DFT results

- CH3CH2CHC on Al/Ir-terminated IrAl(110): rev-vdW-DF2 Bader charge on the adsorbate (net) -0.67 e, work-function difference between the surface with and without the adsorbate, one adsorbate per 1.02 nm² -0.53 eV, highest harmonic vibrational frequency of the adsorbate 3012 cm^-1